Calculated properties

At the LDA level, PtGeSb2Te5 (P3m1, No. 156) shows a formation energy of -0.12 eV/atom.
According to PET-OMat-S (machine-learned potential), TaMoSe4 (Cm, No. 8) (remark: doubtful: it includes the strain energy of another functional's geometry) has a formation energy of -0.73 eV/atom.
According to PBEsol, CoAgGe2 (Pmc21) has a formation energy of -0.07 eV/atom.
According to PBE, In4AlGaN6 (Cm, No. 8) has a formation energy of -0.18 eV/atom.
According to PBE+D3(BJ), a nanosheet of BiSbSeTe2 (C2/m, No. 12) (layer number N = 1) has a formation energy of -0.16 eV/atom.
According to vdW-DF2, ScAuSi (P-62m, No. 189) has a formation energy of -0.55 eV/atom.
According to SevenNet-l3i5 (machine-learned potential), PtPdTe4 (P21/c) has a formation energy of -0.31 eV/atom.
At the PBEsol level, RhCoNiAl3 (Immm, No. 71) shows a formation energy of -0.74 eV/atom.
According to PBE+D3(BJ), NbMoW2Se8 (Pmm2) has a formation energy of -0.66 eV/atom.
At the PET-OMat-S (machine-learned potential) level, CsLaSi4 (C2221, No. 20) shows a formation energy of -0.09 eV/atom.
According to optB86b-vdW, W2SeTe3 (Pm) (remark: doubtful: it includes the strain energy of another functional's geometry) has a formation energy of -0.18 eV/atom.
According to PBE, ordered Al0.5Ga0.5P0.5Sb0.5 (Pm, No. 6) has a formation energy of -0.25 eV/atom.